DFT results

r2SCAN+rVV10 gives tetragonal (P42/nmc) HfO2 with Ce on 6.25% of the cation sites (clamped to the polar phase's (001) plane at -2% biaxial strain, in its own lowest orientation, one quasi-random Hf30Ce2O64 cell) an average QTAIM atomic charge of Ce of 2.42 e, an average QTAIM atomic charge of Hf of 2.73 e and an average QTAIM atomic charge of O of -1.36 e.
r2SCAN+rVV10 gives Hf$_{0.5}$Zr$_{0.5}$O$_{2}$ with the monoclinic P21/c structure and 6.25% cationic substitution by Ce (clamped to the polar phase's (001) plane at +2% biaxial strain, in its own lowest orientation, one quasi-random Hf15Zr15Ce2O64 cell) an average QTAIM atomic charge of Ce of 2.41 e, an average QTAIM atomic charge of Hf of 2.72 e, an average QTAIM atomic charge of Zr of 2.68 e and an average QTAIM atomic charge of O of -1.34 e.